Computed values

compound; space group; system; theory; remark; result
cubic CoNi3Si8; Pm-3m; -; r2SCAN; metallic, and in good metals electrons carry most of the heat; "κ_e (Wiedemann–Franz, 300 K) 93 W/m·K; ratio of bulk to shear moduli (K/G) 2.07; longitudinal wave speed c_L 7.65 km s⁻¹; transverse wave speed c_T 4.14 km s⁻¹; average elastic wave velocity v_m 4.62 km s⁻¹; Debye temperature 589 K; minimum lattice thermal conductivity κ_min 1.6 W/m·K"
Sc3NiPt2In3; P-62m; -; r2SCAN; -; D(E_F) 0.74 per eV per atom
hexagonal Ba5In2Al3Sn; P-6m2; -; r2SCAN; -; "C11 51.7 GPa; C12 12.8 GPa; C13 23.9 GPa; C33 55.9 GPa; C44 17.4 GPa"
cubic Ti2TcRu; Fm-3m; Mössbauer hyperfine parameters of 99Ru; r2SCAN; -; "δ(Ru) relative to metallic Ru 0.07 mm/s; ruthenium nuclear quadrupole coupling e²Qq 0.00 mm/s"
V6SiSb; Pm-3; -; r2SCAN; -; theoretical E_gap 0.00 eV
RhPdPt4; Fddd; -; r2SCAN; -; "Rh 4d orbital occupancy per atom 8.2; barycentre of the filled part of the Rh 4d band referenced to the Fermi energy -2.69 eV; Pd 4d orbital occupancy per atom 9.2; barycentre of the filled part of the Pd 4d band referenced to the Fermi energy -3.03 eV; Pt 5d orbital occupancy per atom 8.9; barycentre of the filled part of the Pt 5d band referenced to the Fermi energy -3.41 eV"
Nb4Ir5Al; P4/mmm; -; r2SCAN; -; D(E_F) 0.65 per eV per atom
orthorhombic UMn5P3; Pnma; -; r2SCAN; -; enthalpy of formation -0.70 eV per atom
hexagonal Ba4Ir2CuZn; P-6m2; -; r2SCAN+rVV10; -; "Ba 5p orbital occupancy per atom 6.0; barycentre of the filled part of the Ba 5p band referenced to the Fermi energy -14.02 eV; Ir 5d orbital occupancy per atom 8.7; barycentre of the filled part of the Ir 5d band referenced to the Fermi energy -2.07 eV; Cu 3d orbital occupancy per atom 9.8; barycentre of the filled part of the Cu 3d band referenced to the Fermi energy -3.00 eV"
tetragonal Rb2MgNiF6; P4/mmm; -; r2SCAN+U; -; "Rb 4p orbital occupancy per atom 6.0; mean energy of the filled rubidium 4p states measured from the valence band edge -7.16 eV; Ni 3d orbital occupancy per atom 8.1; mean energy of the filled nickel 3d states measured from the valence band edge -1.45 eV; F 2p orbital occupancy per atom 5.8; mean energy of the filled fluorine 2p states measured from the valence band edge -2.05 eV"
orthorhombic MgAl4S7; Pmn2_1; -; r2SCAN shifted to the HSE06 gap; -; "index of refraction along a at a wavelength of 589 nm 2.17; refractive index at 589 nm for light polarized along b 2.12; index of refraction for c-polarized light (589 nm) 2.12"
CsScSiS4; P21/m; -; r2SCAN + spin-orbit coupling; -; "valence-band spin-splitting energy 0.00 meV; valence-band spin-splitting coefficient α 0.00 eV Å; conduction-band spin splitting 0.00 meV; CB spin-splitting coefficient α 0.00 eV Å"
Bi2ZnCrO6; Cm; -; r2SCAN+U shifted to the HSE06 gap; -; "n at 589 nm along the indicatrix axis 26° from the crystallographic c axis 2.44; refractive index at 589 nm for light polarized along b 2.46; refractive index at 589 nm for light polarized at 12° to a 2.60"
Pt3In2Si; Cmcm; -; r2SCAN; -; theoretical E_gap 0.00 eV
Pd3Bi2Se2; I213; -; r2SCAN; -; "interband contribution to ε_2 at 3 eV 14; interband contribution to ε_2 at 5 eV 6.6"
monoclinic Ba2IrAu; P2_1/m; -; r2SCAN; -; enthalpy of formation -0.52 eV per atom
tetragonal ZrPd5As; P4/mmm; -; r2SCAN; -; "ε_1 at 633 nm 7.6; imaginary permittivity ε″ at 633 nm 28"
monoclinic Cr3Sn2Se8; C2/m; -; r2SCAN; -; "modulus of rigidity 29.5 GPa; elastic modulus 71.8 GPa; Poisson's coefficient ν 0.22; theoretical density 5.53 g/cm3; bulk modulus under hydrostatic loading 41.1 GPa; elastic anisotropy index Aᵁ 0.37"
monoclinic KEu2I5; P2_1/c; -; r2SCAN+rVV10; -; C46 0.2 GPa
monoclinic Y4NiCu3; Pm; -; r2SCAN; -; bulk modulus B 75 GPa
rhombohedral SrCu2In; R-3m; -; r2SCAN; -; bulk modulus B 52 GPa
Ba2Rh3AuSn4; P-4m2; -; r2SCAN; -; "small-sphere absorption in water over the 400–700 nm range 30 μm²/μm³; small-sphere absorption in water over the 700–1350 nm range 6.7 μm²/μm³"
orthorhombic LaCu2Ga5; Immm; -; r2SCAN; -; "L* 86; CIELAB a* -1; CIE b* 2; colour coordinate C* (CIELAB) 2"
tetragonal Sc2VInN; P4/mmm; -; r2SCAN; -; enthalpy of formation -1.06 eV per atom
monoclinic K3Ba2CeO6; C2/m; -; r2SCAN; -; cell volume per atom 19.5 Å^3/atom
monoclinic Ti8NbMo2; C2/m; -; r2SCAN; -; D(E_F) 1.35 per eV per atom
La6GeTe5; C2/m; -; r2SCAN+rVV10; -; "barycentre of the filled part of the Ge 4p band referenced to the Fermi energy -1.70 eV; Te 5s orbital occupancy per atom 1.6; barycentre of the filled part of the Te 5s band referenced to the Fermi energy -12.12 eV; Te 5p orbital occupancy per atom 4.4; barycentre of the filled part of the Te 5p band referenced to the Fermi energy -3.86 eV"
orthorhombic Tb3Ir2Ge3; Cmcm; -; r2SCAN; -; "Tb 5d orbital occupancy per atom 2.1; barycentre of the filled part of the Tb 5d band referenced to the Fermi energy -2.60 eV; Ir 5d orbital occupancy per atom 8.1; barycentre of the filled part of the Ir 5d band referenced to the Fermi energy -2.79 eV; Ge 4s orbital occupancy per atom 1.4; barycentre of the filled part of the Ge 4s band referenced to the Fermi energy -9.03 eV"
monoclinic RbH2PO4; P2_1/m; -; HSE06; -; theoretical E_gap 7.07 eV
orthorhombic YSn2; Cmcm; -; r2SCAN; -; "partial DOS of Y 4d states at E_F per eV and Y atom 0.50; partial DOS of Sn 5s states at E_F per eV and Sn atom 0.035; partial DOS of Sn 5p states at E_F per eV and Sn atom 0.28"
tetragonal Cu2ZnInS4; I-42m; -; r2SCAN; -; "R(450 nm) 20 %; R(550 nm) 13 %; R(633 nm) 10 %; R(650 nm) 11 %"
orthorhombic Ca2Au3Si; Pmm2; -; r2SCAN; -; resistivity–mean free path product along the worst axis 17.5 ×10⁻¹⁶ Ω m²